Simulation summary

binary-encounter-Bethe (BEB) theory on G0W0 levels//ωB97X-D3(BJ) run on gaseous HfF4(OH2), name: aquatetrafluorohafnium (remark: not checked against measurements) finished: electron collisional ionisation rate coefficient in a Maxwellian plasma with kT_e = 2 eV = 3.6e-17 m³/s, electron collisional ionisation rate coefficient in a Maxwellian plasma with kT_e = 3 eV = 5.8e-16 m³/s, electron collisional ionisation rate coefficient in a Maxwellian plasma with kT_e = 5 eV = 6.4e-15 m³/s, electron collisional ionisation rate coefficient in a Maxwellian plasma with kT_e = 10 eV = 4.8e-14 m³/s
HSE06 run on ordered Hf₀.₅Zr₀.₅O₂ [Pc], substitutional fluorine impurity at the oxygen site neighboring a substitutional titanium impurity at the hafnium site, polar orthorhombic phase, Hf and Zr in alternate (001) planes, charge -1, spin 1, on the O site with 2 Hf and 1 Zr at a mean 2.11 Å, about C1 symmetry, nucleus: Ti with 6 O at 2.16 to 2.40 Å and 1 F at 2.19 Å, part of the defect and with the most spin (remark: transition-metal guests' couplings missed their lab check; the orbital term is left out, and may be large) finished: axial component of the ⁴⁷Ti hyperfine tensor, (A∥ − a_iso)/2 = -2.40 MHz
rev-vdW-DF2 run on hydroxylated m-HfO₂(001) with 7.6 bridging OH/nm², band of the skeletal bend at Hf bonded to six O (mixed with the skeletal bend at Mo bonded to Cl and five O; Mo-O stretch of O bonded to two Hf and Mo; one mode per cell) at the reacting site after the step O-H* + MoO2Cl2 → O-MoO2Cl* + HCl, 1.1 nm² cell (remark: such values missed their lab check in r2SCAN+rVV10; the product may have lower forms; less sure, as it couples to atoms that were held) finished: harmonic wavenumber = 614 cm-1
collision-limit rate theory on ωB97M-V//ωB97X-D3(BJ) run on gas-phase ligand exchange ZnCl2 + Al(N(CH3)2)3 → Zn(N(CH3)2)Cl + Al(N(CH3)2)2Cl (remark: not checked against measurements; no saddle was found, and the real rate may be far lower; the pair may be trapped as a complex) finished: log10 of an upper limit on the reaction probability per collision at 100 °C in the high-pressure limit = -2.7, log10 of an upper limit on the reaction probability per collision at 200 °C in the high-pressure limit = -1.7, log10 of an upper limit on the reaction probability per collision at 300 °C in the high-pressure limit = -1.1, log10 of an upper limit on the reaction probability per collision at 400 °C in the high-pressure limit = -0.7
r2SCAN+rVV10//rev-vdW-DF2 run on Ir(CH2CHCHCH2)Cp adsorbed on Ir(111) precovered with 7.4 O per nm², 1.61 nm² cell (remark: the same calculation in rev-vdW-DF2 missed its lab check on clean surfaces) finished: formation energy (against Ir(CH2CHCHCH2)Cp(g)) = -1.49 eV, shift in adsorption energy vs. the clean surface (positive if weaker) = -0.15 eV
transition-state theory on HSE06//r2SCAN+rVV10 with r2SCAN+rVV10's prefactor run on individual In adatom on the (2×1) reconstruction of Ge(100) with all dimer atoms singly H-terminated (remark: the same calculation in r2SCAN+rVV10 missed its lab check on barriers; may depend on the cell and k-mesh) finished: single-path hopping rate in the most favourable direction at 25 °C = 2.2e+08 s⁻¹, single-path hopping rate in the most favourable direction at 100 °C = 1.1e+09 s⁻¹, single-path hopping rate in the most favourable direction at 250 °C = 7.3e+09 s⁻¹, single-path hopping rate in the most favourable direction at 400 °C = 2e+10 s⁻¹
r²SCAN run on AlSb:Si (F-43m, N_Si = 2.7×10²⁰ cm⁻³, 1.56% of Sb sites), periodic array of neutral dopants, at the undoped r2SCAN+rVV10 lattice, no spin-orbit coupling (remark: not checked against measurements) finished: Fermi-surface band velocity as a fraction of the undoped band's, corrected for folding by the dopant superlattice = 0.99, unfolded-band spectral weight at kF = 98 %, Si contribution to the band at the Fermi level = 1.5 %, pre-doping band weight on the replaced atom at EF = 1.4 %
ωB97M-V/SMD//B3LYP-D4 with no outer waters run on monoanion [Y(C₆H₄O₇)(H₂O)₅]⁻ in water solution, dodecahedral, singlet, ligand bound by 1 alcohol O and 2 carboxyl O; ligand, in any protonation state: citrate finished: E(HOMO) = -8.820 eV, LUMO energy (may be a diffuse state) = 0.546 eV, solvation free energy (continuum model) = -628.1 kJ/mol, dipole moment relative to the centre of mass = 36.93 D
TASK on r2SCAN+rVV10 geometries run on short-circuited Pt(111)/wurtzite AlN(0001)/Pt(111) capacitor, 8 cation planes thick, fcc Pt strained to fit the film, abrupt single-domain model, with 1/3 N removed and 1/3 O added for each outermost cation at its top interface (remark: not checked against measurements; an electrode reconstructed) finished: difference in average electron barrier height of the two interfaces (polarization up minus down) = -0.42 eV
ωB97M-V//ωB97X-D3(BJ) run on reactant complex of the gas-phase protolysis Hf(N(CH3)2)4 + (CH3)2NNH2 → Hf(CH3N(CH3)NH)(N(CH3)2)3 + HN(CH3)2, singlet (remark: not checked against measurements) finished: H − H(separated reactants) at 298 K = -57.2 kJ/mol
LAK on r2SCAN geometries run on amorphous indium gallium zinc oxide with an atomic ratio of In:Ga:Zn = 1:3:6, O atom (bonded to 1 In, 1 Ga and 1 Zn; 3.60 Å from the defect) at an O vacancy (charge 0; the missing O was bonded to 1 In, 1 Ga and 2 Zn; nearest metals In at 1.6 Å, Ga at 1.9 Å, Zn at 2.1 Å, Zn at 2.1 Å and Zn at 3.5 Å) (remark: such values missed their lab check; a learned potential made the glass) finished: ¹⁷O quadrupolar coupling constant C_Q = 3.27 MHz
r2SCAN+rVV10 run on amorphous Si₃N₄ with 4.3 × 10¹⁴ F/cm² and 4.3 × 10¹⁴ NH/cm², etch step ClF3(g) → ClF2 (on a further N) + F (on the site's own Si), with none of the surface's bonds parted (the first reaction of ClF3 near the Si-N back bond of (*N)SiF3; once the site has reacted with 2 HF), at a site with one Si that starts bonded to F at 1.57, F at 1.58, F at 1.58 and N at 1.67 Å, 1.16 nm² cell (remark: one patch of a glass that a learned potential made; one site of one small amorphous model; the surface is metastable, as it has a lower form) finished: fluorine–chlorine separation in the transition state for the bond that breaks = 2.02 Å
HSE06 run on vacancy on the Ga site near the interface of SiO₂ on both polar surfaces of GaN, 3.9 Å into the GaN from interface 2, the N face, (000-1), of GaN against SiO2, at a site bonded to 4 N, Fermi level at the VBM of GaN, against α-Ga (remark: one site in one model; a hybrid's energy for a metal is a doubtful reference; not checked against measurements) finished: ΔHf (q = 0) = 7.76 eV, ΔHf (q = -1) = 9.07 eV, ΔHf (q = -2) = 10.84 eV
rev-vdW-DF2 run on reaction HF* → F* + H* on Al/Cu-terminated η2-CuAl(001) (axes b < c < a) (remark: not checked against measurements) finished: surface reaction energy ΔE, each adsorbate in its own cell = -1.70 eV
PBE0-D3(BJ)/SMD//B3LYP-D4 run on breaking by OH⁻ in the presence of N(CH₃)₄⁺, in water, of the Si-Si bond of an edge Si(OH)₂-Si on a ten-atom silicon cage capped with H (a (100)-face cluster model of silicon), 3 further explicit waters, etchant at 1 mol/L, its parts already together, associative path (remark: this method missed its lab check; the change with temperature is unreliable) finished: log10 of the pseudo-first-order Eyring rate constant per bond in s⁻¹ at 80 °C and 1 mol/L preassociated etchant = 3.6
LAK ΔSCF on r2SCAN geometries run on monoclinic HfO2(010) between Mo(110) electrodes with 5.6 more O per nm², O atom (bonded to 1 Hf at 2.10 Å and 3 Mo at 2.11 to 2.29 Å; 2.2 Å from the defect's centre; 1.5 Å into the monoclinic HfO2(010) from the electrode's outer plane) at an O vacancy (1.7 Å into the monoclinic HfO2(010) from the electrode's outer plane) in a stack (remark: atoms' shifts narrowly missed their lab check; one small model of the interface; the shift's zero is unsure by a few tenths of an eV) finished: O 1s binding energy minus its mean over atoms 3 to 5.5 Å from the metal in monoclinic HfO₂(010) without the defect = -0.40 eV